{"compound": "rhombohedral AlAuS2", "space_group": "#166", "method": "DFT (PBEsol)", "hole conductivity effective mass (directional harmonic mean) [m0]": 0.600, "G_Hill [GPa]": 30.48, "E_Hill [GPa]": 81.79, "stiffness matrix element C11 [GPa]": 113.6, "stiffness matrix element C12 [GPa]": 38.71}
{"compound": "orthorhombic PbMgSe2", "space_group": "#31", "method": "DFT-LDA", "hole conductivity effective mass (directional harmonic mean) [m0]": 0.938}
{"compound": "tetragonal SrCsH2F", "space_group": "#123", "method": "optB88-vdW", "remark": "doubtful", "hole conductivity effective mass (directional harmonic mean) [m0]": 0.731}
{"compound": "trigonal HfLuSbO6", "space_group": "#149", "method": "r2SCAN+D3(BJ)-ATM", "remark": "doubtful", "hole conductivity effective mass (directional harmonic mean) [m0]": 1.537}
{"compound": "K4SnGeSe2Te2", "space_group": "Pm", "method": "r2SCAN+rVV10+SOC", "hole conductivity effective mass (directional harmonic mean) [m0]": 0.406}
{"compound": "monoclinic ordered AgIn0.5Al0.5SSe", "space_group": "#5", "method": "MVS", "remark": "doubtful", "hole conductivity effective mass (directional harmonic mean) [m0]": 0.854}
{"compound": "orthorhombic Pb3CdTe4", "space_group": "#25", "method": "SCAN", "remark": "doubtful: the gap is so narrow that the bands may be inverted", "hole conductivity effective mass (directional harmonic mean) [m0]": 0.107}
{"compound": "monoclinic ordered Mg0.4Zn0.4Cd0.2S", "space_group": "#8", "method": "DFT-LDA", "hole conductivity effective mass (directional harmonic mean) [m0]": 0.669}
{"compound": "monoclinic ordered Sc0.25In0.25Al0.5N", "space_group": "#10", "method": "TM", "remark": "doubtful", "hole conductivity effective mass (directional harmonic mean) [m0]": 0.561}
{"compound": "SrSnTe2", "space_group": "R-3m", "method": "DFT (PBEsol)", "hole conductivity effective mass (directional harmonic mean) [m0]": 0.304, "G_Hill [GPa]": 22.81, "E_Hill [GPa]": 57.62, "stiffness matrix element C11 [GPa]": 67.80, "stiffness matrix element C12 [GPa]": 18.81}
{"compound": "monoclinic ordered In0.25Al0.5Ga0.25P0.5Sb0.5", "space_group": "#6", "method": "r2SCAN meta-GGA", "hole conductivity effective mass (directional harmonic mean) [m0]": 0.231}
{"compound": "triclinic ordered MgAg2SiSe2.5S1.5", "space_group": "#1", "method": "r2SCAN meta-GGA", "hole conductivity effective mass (directional harmonic mean) [m0]": 0.694, "G_Hill [GPa]": 15.42, "E_Hill [GPa]": 42.18, "maximum zone-centre vibrational frequency of the computational cell [cm-1]": 502.3, "energy relative to the composition-weighted average of MgAg2SiSe4 and MgAg2SiS4 in their Pmn21 forms [meV atom⁻¹]": 6.472, "Poisson's ratio (Hill)": 0.368}
{"compound": "monoclinic ordered Mg0.75Zn0.25GeO3", "space_group": "#5", "method": "DFT (PBEsol)", "hole conductivity effective mass (directional harmonic mean) [m0]": 1.941, "G_Hill [GPa]": 63.07, "E_Hill [GPa]": 161.7, "maximum zone-centre vibrational frequency of the computational cell [cm-1]": 826.9, "energy relative to the composition-weighted average of MgGeO3 and ZnGeO3 in their C2/c forms [meV atom⁻¹]": 0.378, "Poisson's ratio (Hill)": 0.281}
{"compound": "trigonal YLiSTe", "space_group": "#156", "method": "LDA+SOC", "hole conductivity effective mass (directional harmonic mean) [m0]": 0.315}
{"compound": "orthorhombic Zn4CdMgSe2Te4", "space_group": "#21", "method": "optB86b-vdW", "hole conductivity effective mass (directional harmonic mean) [m0]": 0.216}
{"compound": "rhombohedral HfMgO3", "space_group": "#148", "method": "r2SCAN meta-GGA", "remark": "doubtful", "hole conductivity effective mass (directional harmonic mean) [m0]": 2.152}
{"compound": "triclinic ordered Zn0.5Hg0.5InF5", "space_group": "#2", "method": "MGGAC", "hole conductivity effective mass (directional harmonic mean) [m0]": 3.015}
{"compound": "CuBi3O6", "space_group": "P2/m", "method": "PBEsol+U", "remark": "doubtful", "hole conductivity effective mass (directional harmonic mean) [m0]": 1.394}
{"compound": "rhombohedral CuKF2", "space_group": "#166", "method": "mBEEF", "remark": "doubtful", "hole conductivity effective mass (directional harmonic mean) [m0]": 5.499}
{"compound": "monoclinic AlRhBr6", "space_group": "#5", "method": "vdW-DF3-opt2", "remark": "doubtful", "hole conductivity effective mass (directional harmonic mean) [m0]": 2.393}
{"compound": "monoclinic BiSrBS4", "space_group": "#12", "method": "r2SCAN meta-GGA", "hole conductivity effective mass (directional harmonic mean) [m0]": 0.645, "maximum zone-centre vibrational frequency of the computational cell [cm-1]": 903.8}
{"compound": "tetragonal Cs2H2S", "space_group": "#139", "method": "DFT (PBEsol)", "remark": "doubtful", "hole conductivity effective mass (directional harmonic mean) [m0]": 1.990}
{"compound": "monoclinic AlGe3C3N", "space_group": "#6", "method": "DFT-LDA", "hole conductivity effective mass (directional harmonic mean) [m0]": 0.481, "G_Hill [GPa]": 153.7, "E_Hill [GPa]": 365.2, "maximum zone-centre vibrational frequency of the computational cell [cm-1]": 790.5, "Poisson's ratio (Hill)": 0.188, "calculated Vickers hardness (empirical relation) [GPa]": 23.21}
{"compound": "cubic CsFr3At4", "space_group": "#229", "method": "HSE06 hybrid DFT", "hole conductivity effective mass (directional harmonic mean) [m0]": 0.904, "G_Hill [GPa]": 5.54, "E_Hill [GPa]": 13.94, "maximum zone-centre vibrational frequency of the computational cell [cm-1]": 45.82, "energy relative to the composition-weighted average of FrAt and CsAt in their Pm-3m forms [meV atom⁻¹]": 0.531, "Poisson's ratio (Hill)": 0.258}